DFT results

[r2SCAN+rVV10] Cu1 Hg1 I1 Se1 in #156: ρ = 6.97 g/cm^3, cohesive energy of the solid = 2.38 eV per atom
[DFT-r2SCAN] Mn1 Pt3 Sb8 in #148: ρ = 9.62 g/cm^3, energy relative to competing phases = 31 meV per atom, cohesive energy of the solid = 3.79 eV per atom, density of states at the Fermi energy = 0.17 per eV per atom
[DFT-r2SCAN] Nb1 O4 Tb1 in #12: ρ = 6.56 g/cm^3, energy relative to competing phases = 252 meV per atom
[r2SCAN+D4] As1 Li1 S1 Te1 in #8: ρ = 4.27 g/cm^3, energy relative to competing phases = 56 meV per atom
[DFT-PBE] orthorhombic perovskite YScO3: ρ = 4.84 g/cm^3, energy relative to competing phases = 33 meV per atom, cohesive energy of the solid = 7.07 eV per atom [observed: density 4.931 g/cm³ (perovskite, from unit-cell volume)]
[r2SCAN+rVV10] Hf2 S4 Te2 Zr1 in #164: ρ = 6.16 g/cm^3, cohesive energy of the solid = 5.59 eV per atom, density of states at the Fermi energy = 0.198 per eV per atom
[DFT-PBE] B1 CaS: ρ = 2.57 g/cm^3, energy relative to competing phases = -1149 meV per atom, cohesive energy of the solid = 4.65 eV per atom [observed: density 2.602 g/cm³ (rock salt, 298 K, X-ray density), cohesive energy 224.1 kcal/mol (experimental atomization energy per formula unit)]
[r2SCAN+rVV10] NaRh2As2 in I4/mmm: ρ = 6.71 g/cm^3, cohesive energy of the solid = 4.37 eV per atom, density of states at the Fermi energy = 0.298 per eV per atom
[r2SCAN+rVV10] Br3 Ca1 Rb1 in #62: ρ = 3.55 g/cm^3, energy relative to competing phases = 6 meV per atom, cohesive energy of the solid = 3.71 eV per atom
[r2SCAN+rVV10] Al1 F5 Pb1 in #65: ρ = 6.22 g/cm^3, cohesive energy of the solid = 4.86 eV per atom
[DFT-r2SCAN] Al1 C1 N1 Si1 in #156: ρ = 3.24 g/cm^3, energy relative to competing phases = 38 meV per atom, cohesive energy of the solid = 6.09 eV per atom
[DFT-r2SCAN] Al1 Na1 O6 Si2 in #1, no spin: ρ = 2.33 g/cm^3, cohesive energy of the solid = 6.04 eV per atom [observed: Al1 Na1 O6 Si2 (jadeite, C2/c): density 3.3 g/cm³ (298 K)]